- Ga2AlP3 (Cmc2_1): r2SCAN ρ_calc 3.52 g/cm3, decomposition energy (negative if stable) 11 meV atom⁻¹, cohesive energy 3.83 eV/atom
- KLaTe2 (R-3m): HSE06 calculated minimum direct band gap 2.81 eV
- Zn-doped GaP (10^17.3 cm⁻³) grown at 600 °C with an anion share of 0.6: VASP (PBEsol with hybrid band edges) log10 p (cm^-3) 17.25, log₁₀(compensating charge density/cm⁻³) 14.47, thermodynamic supersaturation -0.391 eV
- Dy6Cu16Al7 (Fm-3m): r2SCAN volume per atom 15.8 Å^3/atom
- TlBi4O4Cl7 (Cc): HSE06+D3 calculated band-gap energy 2.51 eV
- 4H-SiC with 4 C added and 1 Si removed (q = −2, structure 398179): our DFT code (PBEsol) energy change from the start -8.86 eV
- simple cubic arsenic: r2SCAN E_form 0.16 eV/atom; vs lab value: As (γ, yellow, cubic): formation enthalpy = 3.5 kcal/mol (298 K, relative to gray alpha As)
- LaTeF (P6_3/mmc): an optimally tuned hybrid with spin-orbit coupling calculated band-gap energy 1.75 eV
- Ba in 10 nm of Ga20In16N36: HSE06 with charge correction, with the valence edge from PBE+U shifted to HSE06 trap level above the valence band edge 1.100 eV
- antimony trioxide (Pccn): r2SCAN ρ_calc 5.66 g/cm3, decomposition energy (negative if stable) -55 meV atom⁻¹, cohesive energy 4.13 eV/atom; vs lab value: density = 5.76 g/cm³ (valentinite, 298 K); Sb2O3 (phase not stated): cohesive energy = 4.0547 eV per atom (0 K)
- Nb-doped WS2 (10^20.3 cm⁻³) grown at 1100 °C with an anion share of 0.76: HSE06 defect energies with mass action log10 p (cm^-3) 19.64, thermodynamic supersaturation -0.316 eV
- PtS2 (P21/c): r²SCAN+D4 calculated offset of the lowest direct gap above the band gap Eg in a free-standing single layer 0.01 eV, ionisation energy of a free-standing layer 5.87 eV, vacuum-level shift from one side of a freestanding layer to the other 0.00 eV, calculated band gap increase from bulk to freestanding monolayer 0.53 eV, areal magnetization of an isolated monolayer 0 μB per nm²
- C: diamond with 1 B and 1 S added, and 4 C removed, structure e8a68d: our DFT code (PBEsol) energy change from the start -0.43 eV
- Li2BaI4 (Cccm), (111) surface: r²SCAN+rVV10 specific surface energy 0.22 J/m2
- LuMgCu4 (F-43m): r2SCAN total magnetic moment per atom 0.00 μB per atom
- MgTl (R-3m): r2SCAN total magnetic moment per atom 0.00 μB per atom